First-principles data

amorphous In-Ga-Zn-O (In:Ga:Zn = 3:2:1), O atom (bonded to 1 In, 1 Ga and 1 Zn; 3.18 Å from the defect) at interstitial H (charge -1; as a hydroxyl; nearest metals Ga at 2.6 Å, In at 2.7 Å, In at 2.8 Å, In at 3.0 Å and In at 3.4 Å) by LAK on r2SCAN geometries (remark: such values missed their lab check; a learned potential made the glass; it may ionize in a larger cell; metals trap two of the electrons, and in HSE06 such forms are almost never as stable as charge +1) => ¹⁷O NMR quadrupolar coupling parameter C_Q 4.39 MHz